DFT results

LDA run on perovskite BaCeO3, stress-free, space group Pnma, pseudocubic axes a ≤ b ≤ c (remark: the same calculation in r2SCAN+rVV10 missed its lab check) finished: soft-mode frequency (E ∥ a) = 92 cm-1, soft phonon frequency for polarization along b = 113 cm-1, ω_soft (E ∥ c) = 113 cm-1, relative weight of the soft mode in the phonon part of the permittivity (E ∥ a) = 0.10, fractional soft-mode contribution to ε_ion along b = 0.15, fractional soft-mode contribution to ε_ion along c = 0.15
LDA run on Ruddlesden-Popper Sr5Ti4O13, (001) film at +1% biaxial strain, space group Cmc21, the ideal Ruddlesden-Popper cell's axes a ≤ b (remark: the same calculation in r2SCAN+rVV10 missed its lab check; functionals disagree on how polar it is; the cell is polar, so this may be a frozen ferroelectric's response; its symmetry isn't settled; r2SCAN+rVV10 missed a lab check of how strain shifts anatase's soft mode) finished: soft-mode frequency (E ∥ a) = 28 cm-1, soft phonon frequency for polarization along b = 28 cm-1, ω_soft (E ∥ c) = 173 cm-1, relative weight of the soft mode in the phonon part of the permittivity (E ∥ a) = 0.18, fractional soft-mode contribution to ε_ion along b = 0.18, fractional soft-mode contribution to ε_ion along c = 0.19
r²SCAN+rVV10 run on anatase-type TiO2 containing 1 oxygen vacancy and 2 Ti-site Dy for every 12 formula units, most stable of the configurations tested, unstressed, P1 space group, axes in the ideal anatase setting with a ≤ b (remark: this method missed its lab check; the anatase cell is partly reconstructed) finished: soft-mode frequency (E ∥ a) = 192 cm-1, soft phonon frequency for polarization along b = 128 cm-1, ω_soft (E ∥ c) = 304 cm-1, relative weight of the soft mode in the phonon part of the permittivity (E ∥ a) = 0.05, fractional soft-mode contribution to ε_ion along b = 0.10, fractional soft-mode contribution to ε_ion along c = 0.10
PBEsol run on perovskite SrSnO3, (001) film at +1% biaxial strain, space group Pnma, pseudocubic axes a ≤ b (remark: the same calculation in r2SCAN+rVV10 missed its lab check; r2SCAN+rVV10 missed a lab check of how strain shifts anatase's soft mode) finished: soft-mode frequency (E ∥ a) = 147 cm-1, soft phonon frequency for polarization along b = 147 cm-1, ω_soft (E ∥ c) = 136 cm-1, relative weight of the soft mode in the phonon part of the permittivity (E ∥ a) = 0.14, fractional soft-mode contribution to ε_ion along b = 0.14, fractional soft-mode contribution to ε_ion along c = 0.34
r²SCAN+rVV10 run on TiO2 (structure type: anatase), (112) film, +2% epitaxial strain, C2/c phase, ideal anatase axes, a ≤ b (remark: this method missed its lab check; r2SCAN+rVV10 missed a lab check of how strain shifts anatase's soft mode) finished: soft-mode frequency (E ∥ a) = 226 cm-1, soft phonon frequency for polarization along b = 226 cm-1, ω_soft (E ∥ c) = 328 cm-1, relative weight of the soft mode in the phonon part of the permittivity (E ∥ a) = 0.47, fractional soft-mode contribution to ε_ion along b = 0.47, fractional soft-mode contribution to ε_ion along c = 0.95
PBEsol run on perovskite polymorph of LaScO3, (111) film at 0% biaxial strain, space group Pnma, pseudocubic axes a ≤ b ≤ c (remark: the same calculation in r2SCAN+rVV10 missed its lab check; functionals give different space groups; r2SCAN+rVV10 missed a lab check of how strain shifts anatase's soft mode) finished: soft-mode frequency (E ∥ a) = 131 cm-1, soft phonon frequency for polarization along b = 153 cm-1, ω_soft (E ∥ c) = 153 cm-1, relative weight of the soft mode in the phonon part of the permittivity (E ∥ a) = 0.61, fractional soft-mode contribution to ε_ion along b = 0.29, fractional soft-mode contribution to ε_ion along c = 0.29
r²SCAN+rVV10 run on rutile TiO2, (110) film strained 25% of the way to the lattice of RhO2, space group Ima2, the ideal rutile cell's axes a ≤ b (remark: this method missed its lab check; its symmetry isn't settled; r2SCAN+rVV10 missed a lab check of how strain shifts anatase's soft mode; undoped rutile TiO2 comes out much too soft) finished: soft-mode frequency (E ∥ a) = 94 cm-1, soft phonon frequency for polarization along b = 94 cm-1, ω_soft (E ∥ c) = 65 cm-1, relative weight of the soft mode in the phonon part of the permittivity (E ∥ a) = 0.58, fractional soft-mode contribution to ε_ion along b = 0.58, fractional soft-mode contribution to ε_ion along c = 0.39
LDA run on rutile cell of 8 TiO2 formula units in which 1 Sc and 1 V occupy Ti sites, lowest-energy configuration found, relaxed to zero stress, space group P1, parent rutile axes with a ≤ b (remark: the same calculation in r2SCAN+rVV10 missed its lab check; the cell is polar, so this may be a frozen ferroelectric's response; undoped rutile TiO2 comes out much too soft) finished: soft-mode frequency (E ∥ a) = 211 cm-1, soft phonon frequency for polarization along b = 99 cm-1, ω_soft (E ∥ c) = 195 cm-1, relative weight of the soft mode in the phonon part of the permittivity (E ∥ a) = 0.47, fractional soft-mode contribution to ε_ion along b = 0.12, fractional soft-mode contribution to ε_ion along c = 0.22
r²SCAN+rVV10 run on anatase-type TiO2 containing 1 oxygen vacancy and 1 Ti-site Be for every 16 formula units, most stable of the configurations tested, unstressed, P1 space group, axes in the ideal anatase setting with a ≤ b (remark: this method missed its lab check; the cell is polar, so this may be a frozen ferroelectric's response) finished: soft-mode frequency (E ∥ a) = 232 cm-1, soft phonon frequency for polarization along b = 262 cm-1, ω_soft (E ∥ c) = 319 cm-1, relative weight of the soft mode in the phonon part of the permittivity (E ∥ a) = 0.21, fractional soft-mode contribution to ε_ion along b = 0.23, fractional soft-mode contribution to ε_ion along c = 0.11
LDA run on perovskite (BaTiO3)_8 containing 7 substitutional Zr at Ti positions, one quasi-random supercell, stress: none, space group: R-3, pseudocubic axes: a ≤ b ≤ c (remark: the same calculation in r2SCAN+rVV10 missed its lab check; functionals disagree on whether it's polar) finished: soft-mode frequency (E ∥ a) = 46 cm-1, soft phonon frequency for polarization along b = 46 cm-1, ω_soft (E ∥ c) = 46 cm-1, relative weight of the soft mode in the phonon part of the permittivity (E ∥ a) = 0.37, fractional soft-mode contribution to ε_ion along b = 0.37, fractional soft-mode contribution to ε_ion along c = 0.37
PBEsol run on rock-salt phase of MgO, I4/mmm phase, (001) film, biaxial strain of -1%, a ≤ b in pseudocubic notation (remark: the same calculation in r2SCAN+rVV10 missed its lab check; r2SCAN+rVV10 missed a lab check of how strain shifts anatase's soft mode) finished: soft-mode frequency (E ∥ a) = 423 cm-1, soft phonon frequency for polarization along b = 423 cm-1, ω_soft (E ∥ c) = 366 cm-1, relative weight of the soft mode in the phonon part of the permittivity (E ∥ a) = 1, fractional soft-mode contribution to ε_ion along b = 1, fractional soft-mode contribution to ε_ion along c = 1
r²SCAN+rVV10 run on Al-substituted SrTiO3 perovskite (2 Al replacing Ti, 1 O vacancy, 4-f.u. cell), lowest-energy configuration found, zero stress, space group P4/mmm, pseudocubic axes with a ≤ b ≤ c (remark: this method missed its lab check; omits the quantum motion that keeps real SrTiO3 non-polar) finished: soft-mode frequency (E ∥ a) = 122 cm-1, soft phonon frequency for polarization along b = 122 cm-1, ω_soft (E ∥ c) = 129 cm-1, relative weight of the soft mode in the phonon part of the permittivity (E ∥ a) = 0.13, fractional soft-mode contribution to ε_ion along b = 0.13, fractional soft-mode contribution to ε_ion along c = 0.76
r²SCAN+rVV10 run on (Sr, H) co-doped rutile TiO2 (1 Ti-site Sr and 2 interstitial H in 8 f.u.), lowest-energy configuration found, relaxed to zero stress, space group Cm, parent rutile axes with a ≤ b (remark: this method missed its lab check; the rutile cell is partly reconstructed; functionals disagree on how polar it is; undoped rutile TiO2 comes out much too soft) finished: soft-mode frequency (E ∥ a) = 48 cm-1, soft phonon frequency for polarization along b = 48 cm-1, ω_soft (E ∥ c) = 160 cm-1, relative weight of the soft mode in the phonon part of the permittivity (E ∥ a) = 0.24, fractional soft-mode contribution to ε_ion along b = 0.15, fractional soft-mode contribution to ε_ion along c = 0.11
LDA run on perovskite (SrTiO3)_4 containing 3 substitutional Ba at Sr positions, unstressed, most stable arrangement identified, Pm space group, pseudo-cubic notation with a ≤ b ≤ c (remark: the same calculation in r2SCAN+rVV10 missed its lab check; a lower form of the perovskite cell exists; the cell is polar, so this may be a frozen ferroelectric's response; omits the quantum motion that keeps real SrTiO3 non-polar) finished: soft-mode frequency (E ∥ a) = 96 cm-1, soft phonon frequency for polarization along b = 95 cm-1, ω_soft (E ∥ c) = 95 cm-1, relative weight of the soft mode in the phonon part of the permittivity (E ∥ a) = 0.58, fractional soft-mode contribution to ε_ion along b = 0.16, fractional soft-mode contribution to ε_ion along c = 0.16
LDA run on Be-doped rock-salt MgO (5 Be replacing Mg in 16 formula units), one special quasirandom structure, stress-free, space group P1, pseudo-cubic axes ordered a ≤ b ≤ c (remark: the same calculation in r2SCAN+rVV10 missed its lab check) finished: soft-mode frequency (E ∥ a) = 136 cm-1, soft phonon frequency for polarization along b = 210 cm-1, ω_soft (E ∥ c) = 351 cm-1, relative weight of the soft mode in the phonon part of the permittivity (E ∥ a) = 0.39, fractional soft-mode contribution to ε_ion along b = 0.09, fractional soft-mode contribution to ε_ion along c = 0.10
PBEsol run on Er-substituted SrTiO3 perovskite (2 Er replacing Ti, 1 O vacancy, 4-f.u. cell), unstressed, most stable arrangement identified, Pm space group, pseudo-cubic notation with a ≤ b ≤ c (remark: the same calculation in r2SCAN+rVV10 missed its lab check; omits the quantum motion that keeps real SrTiO3 non-polar) finished: soft-mode frequency (E ∥ a) = 142 cm-1, soft phonon frequency for polarization along b = 193 cm-1, ω_soft (E ∥ c) = 131 cm-1, relative weight of the soft mode in the phonon part of the permittivity (E ∥ a) = 0.11, fractional soft-mode contribution to ε_ion along b = 0.13, fractional soft-mode contribution to ε_ion along c = 0.15